Calculated properties

rev-vdW-DF2//r2SCAN+rVV10 gives (cyclopentadienyl)tris(dimethylamido)hafnium adsorbed on a full inhibitor layer of iodoethane (bound by EtI → C2H5* + I*; 1.7 per nm²), less one molecule per cell, on amorphous HfO2 surface bearing 6.7 OH groups per nm² (A = 1.19 nm² per cell) (remark: not checked against measurements; one patch of a glass that a learned potential made) a molecular adsorption energy (negative if bound) of -1.13 eV.
ωB97M-V/SMD//B3LYP-D4 gives the second transition state in the aqueous oxidation of the Si-Si bond of Si(SiH3)F2-SiH3 (a cluster model of silicon) by peracetic acid (3 further explicit waters, etchant at 1 mol/L, multistep oxidation; at this point: Si-O forms, Si-Si breaks and O-O breaks) a Si-Si Wiberg bond order (bond to the leaving group) of 0.71, an intrinsic atomic orbital charge on the central Si of 1.27 e and an intrinsic atomic orbital charge on the leaving Si of 0.34 e.
DFT-PBEsol predicts that the non-polar Pbcn phase of Hf0.5Zr0.5O2 with 12.5% of the cations replaced by Ti (fully relaxed, single Hf14Zr14Ti4O64 SQS) (remark: not checked against measurements) has an energy relative to the polar Pca21 phase of 44.0 meV per formula unit.
optB88-vdW//rev-vdW-DF2 predicts that the reaction BH* → B* + H* on Ir(211) precovered with 14.6 F per nm² (1.09 nm² cell) (remark: the same calculation in rev-vdW-DF2 missed its lab check on clean surfaces' barriers; the layer rearranges into a higher form than its reference, and a lower one may exist; the layer has a lower arrangement that the search missed; the layer rearranges into a lower form than its reference; the top lies below the separated reactants or products) has an activation barrier from the adsorbed reactant of 0.75 eV.
r2SCAN with semicore states predicts that a Ga atom (bonded to 5 O at 1.85 to 2.10 Å) in amorphous multicomponent oxide with In, Ga and Zn cations in a mole ratio of 1:2:1 (no defects, quench #2) (remark: such values missed their lab check; a learned potential made the glass) has a quadrupole coupling C_Q of ⁷¹Ga of -23.5 MHz.
r2SCAN-D4/SMD//B3LYP-D4 with 12 explicit outer waters gives the aqueous equilibrium [Ru(H2O)6]³⁺ + C6H6NO6³⁻ ⇌ [Ru(C6H6NO6)(H2O)2] + 4 H2O (ligand, in any protonation state: nitrilotriacetate) (remark: the same calculation in ωB97M-V/SMD missed its lab check; the method's mean absolute error on like measurements is 1.9 log units) a log10 of the binding constant at 25 °C of 29.7.
DFT (LDA) predicts that oxygen-deficient ferroelectric o-phase Hf0.5Zr0.5O2 (Pca2_1), uncompensated, O-site vacancy fraction 1.56% ((111) film, -2% biaxial strain, Hf16Zr16O63 SQS cell, single domain, axis 1 = long axis, axis 3 ∥ P (fluorite reference)) (remark: not checked against measurements) has an elastic constant C44 of 93 GPa, an elastic constant C55 of 106 GPa and an elastic constant C66 of 145 GPa.
LAK on r2SCAN geometries predicts that an H on metal at interstitial H (charge -1) in amorphous multicomponent oxide with In, Ga and Zn cations in a mole ratio of 3:2:1 (remark: such values missed their lab check, which had only other elements; a learned potential made the glass; some sites aren't minima in HSE06; some sites include a lasting rearrangement of the glass; most sites probably have a lower form) has a size of the quadrupole coupling C_Q of ²H (mean over 7 sites) of 0.060 MHz, a size of the quadrupole coupling C_Q of ²H (lowest of 7 sites) of 0.039 MHz, a size of the quadrupole coupling C_Q of ²H (highest of 7 sites) of 0.084 MHz and a scatter (1σ) of the size of the quadrupole coupling C_Q of ²H (over 7 sites) of 0.016 MHz.